DFT results

Task: estimate the TM result for PbSn5SiO8 (Imm2, no. 44) (far pair) (remark: doubtful: it includes the strain energy of another functional's geometry).
Answer: interaction energy of the pair (negative for attraction) -0.100 eV

Task: estimate the vdW-DF2 result for Fr6Ga8Sn (Cm) (middle pair) (remark: doubtful: it includes the strain energy of another functional's geometry).
Answer: interaction energy of the pair (negative for attraction) -0.185 eV

Q: What does PET-OMat-S (machine-learned potential) give for PbMg5Ge6O18 (P1, no. 1) (middle pair)?
A: The interaction energy of the pair (negative for attraction) is -1.070 eV.

Task: estimate the rVV10 result for NiIn7Se8 (P3m1, no. 156) (close pair) (remark: doubtful: the reference from which the result counts may be unsound).
Answer: interaction energy of the pair (negative for attraction) 0.481 eV

Q: What does HSE03 give for Al16WPd7 (P4/mmm, no. 123) (far pair) (remark: doubtful: it includes the strain energy of another functional's geometry)?
A: The interaction energy of the pair (negative for attraction) is -0.185 eV.

Q: What does GGA-PBEsol give for Ga7SeN8 (Cm, no. 8) (close pair)?
A: The interaction energy of the pair (negative for attraction) is -1.272 eV.

Q: What does HSE give for In7PbO12 (P-1) (far pair) (remark: doubtful: it includes the strain energy of another functional's geometry)?
A: The interaction energy of the pair (negative for attraction) is -0.856 eV.

Q: What does DFT-LDA give for Al7Ti4Ge (P-1, no. 2) (close pair) (remark: doubtful: it includes the strain energy of another functional's geometry)?
A: The interaction energy of the pair (negative for attraction) is 0.212 eV.